DFT results

(101)-oriented Tl2PdBr2Cl4 surface [I4/mmm, No. 139], thickness t = 11.3 Å | mTASK | CBM depth below vacuum: 5.38 eV
Rb3LuF6 [C2/m] | HSE | shortest nearest-neighbor distance: 2.142 angstrom
(110)-oriented Au5Ti3 surface [P4/mmm, No. 123], thickness t = 4.8 Å | PBEsol+SOC | DOS near EF (about ±0.2 eV): 1.035 states/eV per atom | highest spin magnetic moment among all atomic sites: 0.796 μ_B | highest atom-resolved orbital moment mL in absolute value: 0.026 μ_B
NiAuTe4 [P2/m] | r2SCAN+rVV10+SOC | DOS near EF (about ±0.4 eV): 0.516 states/eV per atom
AgYSeTe [C2/m, No. 12] | MACE-MPA-0 (machine-learned potential) | V/N: 27.8 Å^3/atom
IrNiCu2Al4 [Cmm2], Pt substituting for Ir, 1 in 4 | DFT-LDA (remark: doubtful: it includes the strain energy of another functional's geometry) | substitution energy: 0.17 eV
Ga2MnCr3 [P4mm, No. 99] | r²SCAN | DOS near EF (about ±0.4 eV): 0.725 states/eV per atom
(11-20)-oriented ZnBeS2 surface [Cm, No. 8], thickness t = 5.4 Å | r²SCAN | calculated minimum direct energy gap: 2.864 eV
In2NP [P3m1, No. 156], Te_P (site 1 of 2), 1 out of 8 | HSE | calculated highest occupied to lowest unoccupied eigenvalue gap: 0.000 eV
VNaCs2O4 [P2_1/m, No. 11], neutral v_Cs (7-fold site), 32 atoms per supercell | HISS | calculated largest gap near EF: 4.086 eV | calculated highest occupied to lowest unoccupied eigenvalue gap: 0.802 eV | net magnetic moment of the simulation cell (spin only): 1 μ_B | highest spin magnetic moment among all atomic sites: 0.561 μ_B
β-Sr2SiO4 [P21/c] | r²SCAN | V/N: 14.0 Å^3/atom
(110)-oriented Zn2NiSc3 surface [P4/mmm, No. 123], thickness t = 4.6 Å | DFT-LDA | work function φ: 3.08 eV
Ru4Fe4Ir [I4/mmm, No. 139] | PET-OMat-S (machine-learned potential) | elastic stiffness constant C44: 215.5 GPa | Γ-point frequency of the computational cell's topmost phonon branch: 269.7 cm⁻¹ | ΔH_mix relative to IrRu8 (I4/mmm) and IrFe8 (I4/mmm): 30.18 meV per atom | isotropic Poisson ratio (VRH): 0.230 | speed of sound (longitudinal, polycrystalline): 6.188 km s⁻¹ | isotropic aggregate VS: 3.665 km s⁻¹
(10-10)-oriented AcNaPo2 surface [R-3m, No. 166], thickness t = 8.3 Å | HSEsol (remark: doubtful: it includes the strain energy of another functional's geometry) | surface formation energy: 0.63 J/m^2
sodium lithium carbonate [P-62m, No. 189], N_O (5-fold site), 1 out of 18 | HSEsol | calculated largest gap near EF: 3.418 eV | calculated highest occupied to lowest unoccupied eigenvalue gap: 3.418 eV | net magnetic moment of the simulation cell (spin only): 1 μ_B | highest spin magnetic moment among all atomic sites: 0.586 μ_B
Al2Nb3TaMo2C6 [Pm, No. 6] | r²SCAN | average distance between Nb and its 3 nearest neighbours: 2.177 angstrom | average distance between Ta and its 3 nearest neighbours: 2.218 angstrom
(10-10)-oriented Pb2Ti6O surface [P-3m1, No. 164], thickness t = 20.6 Å | vdW-DF2 | DOS near EF (about ±0.2 eV): 1.140 states/eV per atom
AgCu [R-3m] | PET-OMat-S (machine-learned potential) | heat of formation: 0.09 eV/atom
HfTaB4 [P6/mmm], Zr substituting for Hf, 1 in 4 | HSE (remark: doubtful) | DOS near EF (about ±0.4 eV): 0.207 states/eV per atom
(11-20)-oriented discandium carbide surface [P-3m1, No. 164], thickness t = 11.5 Å | HSE | work function φ: 3.02 eV
Ag2KSbSe4 [I-42m, No. 121], neutral V_Se, 32 atoms per supercell | HSE (remark: doubtful) | calculated largest gap near EF: 1.078 eV
InZn5Zr6 [Immm, No. 71] | r²SCAN | heat of formation: -0.31 eV/atom
Fe4Co5 [I4/mmm], (100) surface, 8.4 Å film | DFT-LDA | magnetization M: 2.21 μ_B/atom
Cd5MgSe4Te2 [P3m1, No. 156], Cl_Se (site 3 of 4), 1 out of 12 | HSE | calculated highest occupied to lowest unoccupied eigenvalue gap: 0.000 eV